DFT results

Measurements on In (I4/mmm) find a mean surface energy of 0.6 J/m².
Task: estimate the SevenNet-l3i5 (machine-learned potential) result for the (001) surface of indium (In) in P4<sub>1</sub>32 (8.1 Å thin film).
Answer: surface energy σ 0.3 J/m²

Q: What does HISS give for the (100) surface of Sc5GeTe5 in C2/m (12.1 Å film) (remark: doubtful: it includes the strain energy of another functional's geometry)?
A: The surface energy σ is 1.0 J/m².

Q: What does HSE12 give for the Rh<sub>2</sub>Pt (101) surface in I4/mmm (10.5 Å thin film) (remark: doubtful: it includes the strain energy of another functional's geometry)?
A: The surface energy σ is 2.3 J/m².

Task: estimate the DFT (PBEsol) result for the (010) surface of In2Al3P3As2 in Cm (8.1 Å film).
Answer: surface energy σ 0.8 J/m²